Calculated properties

Formula; System; Theory; Remark; Net Rh growth per cycle (100 °C) [atoms/nm²]; Net Rh growth per cycle (200 °C) [atoms/nm²]; Net Rh growth per cycle (300 °C) [atoms/nm²]
thermal atomic layer deposition of rhodium on Rh(211) from (1,3-butadiene)(cyclopentadienyl)rhodium with O₃ as the co-reactant; doses: 10 Pa for 2 s then 100 Pa for 10 s, with 5 s purges; a mean-field microkinetic model on r²SCAN+rVV10//rev-vdW-DF2 (worse than guessing on published processes); "this model missed its lab check; every site acts as a step edge in the model; the precursor already loosens a ligand as it lands; the model has no sink for the precursor's carbon, so any that stays limits growth; crowding rests on a rough rule; saturation is unsure, as dense layers rebuild the surface; the slab's lower magnetic state isn't used; no growth of Rh, with solid RhO2 favoured; that may be false, as this functional puts deposition too far uphill"; 0.00; 0.00; 0.00